GFN1-xTB (tight binding) run on 19H-SiC [P3m1] finished: calculated smallest direct gap = 3.051 eV [measured: SiC (cubic, F-43m): smallest direct gap = 6.0 eV (300 K)]
HSEsol run on K₂SrGeI₆ [P4/mmm, #123], at 1.5 GPa finished: calculated bandgap = 1.70 eV
DFT-PBE run on InBSCl₄ [F-43m, #216] (remark: without LO-TO splitting) finished: highest optical phonon frequency at Γ = 656 cm⁻¹
MACE-MPA-0 (machine-learned potential) run on SnSiSe₄ [C2, #5] finished: ΔEf = -0.29 eV per atom